surface reaction Ti(NH2)I(ads) + H(ads) → Ti(NH2)(ads) + HI(ads) on N/Ti-terminated TiN(100)
functional: harmonic transition-state theory on r2SCAN+rVV10//rev-vdW-DF2
remark: the same calculation in rev-vdW-DF2 missed its lab check on barriers; no saddle, and the path may rise further
log10 of the forward rate constant in s⁻¹ at 200 °C, per site at unit coverages: -17.3
log10 of the forward rate constant in s⁻¹ at 300 °C, per site at unit coverages: -11.8
log10 of the forward rate constant in s⁻¹ at 400 °C, per site at unit coverages: -7.9
log10 of the reverse reaction rate per site in s⁻¹ at unit coverages and 300 °C: 13.1

H-transfer step from adsorbed Ir(CH2CHCH2)(CO)3 to the Ir(111) surface, Ir(CH2CHCH2)(CO)3* → Ir(CH2CCH2)(CO)3* + H*
functional: harmonic transition-state theory on RPBE//rev-vdW-DF2
remark: a bond is so stretched that an adsorbate may be little more than its pieces; a ligand is bound by another atom than usual; the barrier may be far too high, as the path may not begin at the reactant's lowest pose; it probably has a faster way to split
log10 of the forward rate constant in s⁻¹ at 200 °C: 9.3
log10 of the forward rate constant in s⁻¹ at 300 °C: 10.0
log10 of the forward rate constant in s⁻¹ at 400 °C: 10.6

CH4_ads → CH3_ads + H_ads on silicon-terminated CoSi2(111)
functional: harmonic transition-state theory on r2SCAN+rVV10//rev-vdW-DF2
remark: the same calculation in rev-vdW-DF2 missed its lab check on barriers; the barrier may be too low, as DFT didn't follow the whole path
log10 of the forward rate constant in s⁻¹ at 200 °C: -1.5
log10 of the forward rate constant in s⁻¹ at 300 °C: 0.4
log10 of the forward rate constant in s⁻¹ at 400 °C: 1.7
log10 of the reverse reaction rate per site in s⁻¹ at unit coverages and 300 °C: -0.2
common logarithm of the reaction probability per molecule striking the surface from the gas at 300 °C: -10.7

the reaction RhH* → Rh* + H* on Rh(111)
functional: harmonic transition-state theory on r2SCAN+rVV10//rev-vdW-DF2
remark: the same calculation in rev-vdW-DF2 missed its lab check on barriers; the slab's lower magnetic state isn't used
log10 of the forward rate constant in s⁻¹ at 200 °C: 10.5
log10 of the forward rate constant in s⁻¹ at 300 °C: 10.9
log10 of the forward rate constant in s⁻¹ at 400 °C: 11.2
log10 of the reverse reaction rate per site in s⁻¹ at unit coverages and 300 °C: 11.5

N-transfer step from adsorbed HCN to the Cu(111) surface, HCN* → CH* + N*
functional: harmonic transition-state theory on RPBE//rev-vdW-DF2
remark: the reactant is unbound in this method, so this means little
log10 of the forward rate constant in s⁻¹ at 200 °C: -16.4
log10 of the forward rate constant in s⁻¹ at 300 °C: -11.7
log10 of the forward rate constant in s⁻¹ at 400 °C: -8.4

the reaction CH2OH* → HCHO* + H* on Co(0001)
functional: harmonic transition-state theory on optB88-vdW//rev-vdW-DF2
remark: the same calculation in rev-vdW-DF2 missed its lab check on barriers
log10 of the forward rate constant in s⁻¹ at 200 °C: 7.5
log10 of the forward rate constant in s⁻¹ at 300 °C: 8.4
log10 of the forward rate constant in s⁻¹ at 400 °C: 9.1
log10 of the reverse reaction rate per site in s⁻¹ at unit coverages and 300 °C: 3.7

the reaction Ru(CH2CHCHCH2)(PhEt)* → Ru(CH2CHCHCH)(PhEt)* + H* on Ru(0001) precovered with 7.5 H per nm², 1.59 nm² cell, PhEt: ethylbenzene
functional: harmonic transition-state theory on RPBE//rev-vdW-DF2
remark: the barrier may be far too high, as the path may not begin at the reactant's lowest pose; may be too fast, as any rise to the separated fragments isn't counted
log10 of the forward rate constant in s⁻¹ at 200 °C: 3.1
log10 of the forward rate constant in s⁻¹ at 300 °C: 4.7
log10 of the forward rate constant in s⁻¹ at 400 °C: 5.9
log10 of the unblocked reaction probability per gas-surface encounter at 300 °C (no blocking by the layer): -11.2

reaction Ti(CH3CH(CH3)O)4* → Ti(CH3CH(CH3)O)3(CH3C(CH3)O)* + H* on Al-terminated Al3Ti(110)
functional: harmonic transition-state theory on r2SCAN+rVV10//rev-vdW-DF2
remark: the same calculation in rev-vdW-DF2 missed its lab check on barriers
log10 of the forward rate constant in s⁻¹ at 200 °C: -3.6
log10 of the forward rate constant in s⁻¹ at 300 °C: -0.6
log10 of the forward rate constant in s⁻¹ at 400 °C: 1.5
common logarithm of the reaction probability per molecule striking the surface from the gas at 300 °C: 0.0

SiBr3I* → SiBr2I* + Br* on the Si-terminated tetragonal MoSi2(112) surface
functional: harmonic transition-state theory on optB88-vdW//rev-vdW-DF2
remark: the same calculation in rev-vdW-DF2 missed its lab check on barriers; an adsorbate has partly split
log10 of the forward rate constant in s⁻¹ at 200 °C: 11.3
log10 of the forward rate constant in s⁻¹ at 300 °C: 11.5
log10 of the forward rate constant in s⁻¹ at 400 °C: 11.6

CCCC* decomposition to 2 C2* over Si-terminated PtSi(011) in the b < a < c axis convention
functional: harmonic transition-state theory on optB88-vdW//rev-vdW-DF2
remark: the same calculation in rev-vdW-DF2 missed its lab check on barriers
log10 of the forward rate constant in s⁻¹ at 200 °C: -20.5
log10 of the forward rate constant in s⁻¹ at 300 °C: -14.7
log10 of the forward rate constant in s⁻¹ at 400 °C: -10.7
log10 of the reverse reaction rate per site in s⁻¹ at unit coverages and 300 °C: 4.3

the reaction CH3CH(CH3)NCHCHNC(CH3)CH3* → CH3CH(CH3)NCHCHNC(CH2)CH3* + H* on Ni/Si-terminated NiSi(111)
functional: harmonic transition-state theory on optB88-vdW//rev-vdW-DF2
remark: the same calculation in rev-vdW-DF2 missed its lab check on barriers; the surface itself rearranges
log10 of the forward rate constant in s⁻¹ at 200 °C: 5.7
log10 of the forward rate constant in s⁻¹ at 300 °C: 7.0
log10 of the forward rate constant in s⁻¹ at 400 °C: 7.9

elementary step CH3CH(CH3)NCHCHNC(CH2)CH3* → CH3CH(CH3)NCHCHNC(CH)CH3* + H* at the Al/Co-terminated (110) surface of CoAl
functional: harmonic transition-state theory on optB88-vdW//rev-vdW-DF2
remark: the same calculation in rev-vdW-DF2 missed its lab check on barriers; the program warned about an electronic state
log10 of the forward rate constant in s⁻¹ at 200 °C: 11.3
log10 of the forward rate constant in s⁻¹ at 300 °C: 11.7
log10 of the forward rate constant in s⁻¹ at 400 °C: 11.9
log10 of the reverse reaction rate per site in s⁻¹ at unit coverages and 300 °C: 8.0
common logarithm of the reaction probability per molecule striking the surface from the gas at 300 °C: 0.0

surface step CH3C(CH2)C(CH2)CH2(ads) → CH2C(CH2)C(CH2)CH2(ads) + H(ads) on CsCl-structured RuSi(110) with mixed Ru/Si termination
functional: harmonic transition-state theory on r2SCAN+rVV10//rev-vdW-DF2
remark: the same calculation in rev-vdW-DF2 missed its lab check on barriers
log10 of the forward rate constant in s⁻¹ at 200 °C: 3.3
log10 of the forward rate constant in s⁻¹ at 300 °C: 4.9
log10 of the forward rate constant in s⁻¹ at 400 °C: 6.1
log10 of the reverse reaction rate per site in s⁻¹ at unit coverages and 300 °C: 7.4

dissociation of adsorbed HCl into adsorbed Cl and H on Si-terminated Mo3Si(110)
functional: harmonic transition-state theory on RPBE//rev-vdW-DF2
remark: the saddle is mainly another motion than the bond's breaking; the reactant is unbound in this method, so this means little
log10 of the forward rate constant in s⁻¹ at 200 °C: 13.0
log10 of the forward rate constant in s⁻¹ at 300 °C: 13.1
log10 of the forward rate constant in s⁻¹ at 400 °C: 13.1

the reaction NH* → H* + N* on Ni(111)
functional: harmonic transition-state theory on RPBE//rev-vdW-DF2
log10 of the forward rate constant in s⁻¹ at 200 °C: 0.5
log10 of the forward rate constant in s⁻¹ at 300 °C: 2.8
log10 of the forward rate constant in s⁻¹ at 400 °C: 4.4
log10 of the reverse reaction rate per site in s⁻¹ at unit coverages and 300 °C: 5.1

the reaction cyclo[C(CHCH)CHCHCHCHCH]* → cyclo[C(CHCH)CCHCHCHCH]* + H* on Mo(321)
functional: harmonic transition-state theory on rev-vdW-DF2
remark: this method missed its lab check on barriers
log10 of the forward rate constant in s⁻¹ at 200 °C: 6.3
log10 of the forward rate constant in s⁻¹ at 300 °C: 7.4
log10 of the forward rate constant in s⁻¹ at 400 °C: 8.2
log10 of the reverse reaction rate per site in s⁻¹ at unit coverages and 300 °C: 4.3